DFT results

| Formula | Symmetry | Case | Functional | Antisite pair formation energy (nearby sites) [eV] |
|---|---|---|---|---|
| NY3Zn | Pnma, orthorhombic | Y–Zn exchange defect, charge: 0 | DFT (r2SCAN) | 4.74 |